Formula & Space group & Theory & Relative energy of the chalcopyrite form [meV per atom] \\
\hline
SnSrN$_2$ & R$\bar{3}$m & r²SCAN & -80 \\